{"formula": "Ga3Al5N8", "sg": "Cm", "case": "Ge(Ga) (site 1 of 3), 1 out of 6", "xc": "DFT (LDA)", "lattice parameter a [angstrom]": 20.95, "unit cell dimension b [angstrom]": 3.126, "c lattice constant [angstrom]": 5.412, "mean dopant–neighbour distance over the 4 closest atoms [angstrom]": 1.951, "relative variation of the volume per atom [%]": 1.114}
{"formula": "TiC", "sg": "P6_3/mmc", "expt.": "a = 3.06 Å (hexagonal martensite, deformation-induced martensite)", "xc": "DFT-PBE", "lattice parameter a [angstrom]": 3.614, "c lattice constant [angstrom]": 4.287}
{"formula": "Ga2Al5", "sg": "R-3m", "xc": "DFT-PBE", "lattice parameter a [angstrom]": 2.871, "c lattice constant [angstrom]": 50.03}
{"formula": "InGa2Al2N5", "sg": "Cm", "xc": "DFT-PBEsol", "lattice parameter a [angstrom]": 16.75, "unit cell dimension b [angstrom]": 3.204, "c lattice constant [angstrom]": 4.531, "β (conventional cell) [degrees]": 105.7}
{"formula": "MoWSe4", "sg": "P-6m2", "case": "S(Se) (next to 3 Mo), 1 out of 16", "xc": "PBE+D3(BJ)", "lattice parameter a [angstrom]": 3.268, "c lattice constant [angstrom]": 12.71, "mean dopant–neighbour distance over the 3 closest atoms [angstrom]": 2.405, "relative variation of the volume per atom [%]": -0.719}
{"formula": "Sb2S3", "case": "Cd(Sb) (5-fold site) in a sheet, x_Cd = 25%", "xc": "DFT-PBE", "lattice parameter a [angstrom]": 3.774, "unit cell dimension b [angstrom]": 10.48, "z_max − z_min of the atomic positions [angstrom]": 5.212, "mean dopant–neighbour distance over the 5 closest atoms [angstrom]": 2.678, "per-atom area change ΔA/A_0 [%]": -7.120}
{"formula": "W3MoSi8", "sg": "P2/m", "case": "As(Si) (site 4 of 4), 1 out of 16", "xc": "DFT-PBE", "lattice parameter a [angstrom]": 4.564, "unit cell dimension b [angstrom]": 4.576, "c lattice constant [angstrom]": 7.919, "mean dopant–neighbour distance over the 10 closest atoms [angstrom]": 2.671, "relative variation of the volume per atom [%]": 1.100}
{"formula": "AlGaSb2", "sg": "P3m1", "xc": "DFT-PBEsol", "lattice parameter a [angstrom]": 4.324, "c lattice constant [angstrom]": 7.124, "volumetric mass density [g/cm3]": 4.899, "average nearest-neighbor distance ⟨d_NN⟩ [angstrom]": 2.652, "mean separation ⟨d⟩ between aluminum and its 4 closest neighbors [angstrom]": 2.659}
{"formula": "Nb4CN", "sg": "P2_1/m", "xc": "DFT-r2SCAN", "lattice parameter a [angstrom]": 4.920, "unit cell dimension b [angstrom]": 3.127, "c lattice constant [angstrom]": 10.84, "volumetric mass density [g/cm3]": 7.917, "average nearest-neighbor distance ⟨d_NN⟩ [angstrom]": 2.177, "β (conventional cell) [degrees]": 90.09}
{"formula": "In3GaSe2S2", "sg": "P3m1", "case": "Zn substituting for Ga, under -3% of biaxial strain in the (0001) plane, 1 in 4", "xc": "PBE+D3(BJ)", "lattice parameter a [angstrom]": 3.770, "c lattice constant [angstrom]": 16.31, "mean dopant–neighbour distance over the 4 closest atoms [angstrom]": 2.477, "relative variation of the volume per atom [%]": -1.742}
{"formula": "Fe3O4", "sg": "I41/amd", "case": "Ni substituting for Fe (4-fold site), 1 in 12", "xc": "DFT-PBEsol", "remark": "not the ground state", "lattice parameter a [angstrom]": 5.697, "c lattice constant [angstrom]": 8.036, "mean dopant–neighbour distance over the 4 closest atoms [angstrom]": 1.911, "relative variation of the volume per atom [%]": -0.545}
{"formula": "MgAl3", "sg": "Cmmm", "xc": "DFT-PBEsol", "lattice parameter a [angstrom]": 5.825, "unit cell dimension b [angstrom]": 8.181, "c lattice constant [angstrom]": 2.938}